First-principles data

theta-alumina, diffusion of Al-site Ca via Al vacancies, path: the lowest for long-range travel along one line, charge -4 by HSE06 hybrid DFT (remark: depends on the cell's size; a rival form or path lies close; not checked against measurements) => pressure derivative of the migration barrier, dE_m/dP 10.6 Å³, strain derivative of the migration barrier for biaxial strain in the (001) plane (tensile positive) -435 meV/%, strain derivative of the migration barrier for uniaxial stress along [100] (tensile strain positive) -46 meV/%
MgO (space group Fm-3m), Mn migration by the interstitial mechanism, path: the lowest for long-range travel, charge +2 by r2SCAN meta-GGA (remark: a rival form or path lies close; not checked against measurements) => pressure derivative of the migration barrier, dE_m/dP 0.3 Å³
hexagonal germanium dioxide, Asᵢ migration, path: the lowest for long-range travel, charge -1 by r2SCAN meta-GGA (remark: a rival form or path lies close; not checked against measurements) => pressure derivative of the migration barrier, dE_m/dP 8.9 Å³, strain derivative of the migration barrier for biaxial strain in the (001) plane (tensile positive) -51 meV/%, lower limit over orientations of the slope of hopping barrier versus tensile strain, uniaxial loading along [100] -74 meV/%, max. dE_m/dε over orientations (uniaxial stress ∥ [100], tensile ε > 0) 20 meV/%
zinc-blende GaAs (space group F-43m), V migration by the interstitial mechanism, path: the lowest for long-range travel, charge +2 by r2SCAN meta-GGA (remark: this method missed its lab check) => pressure derivative of the migration barrier, dE_m/dP 10.4 Å³, strain derivative of the migration barrier for biaxial strain in the (001) plane (tensile positive), minimum over orientations -56 meV/%, biaxial strain sensitivity of the activation energy for migration, (001) plane, tension positive, signed maximum over orientations -49 meV/%, lower limit over orientations of the slope of hopping barrier versus tensile strain, uniaxial loading along [110] -42 meV/%, max. dE_m/dε over orientations (uniaxial stress ∥ [110], tensile ε > 0) -5 meV/%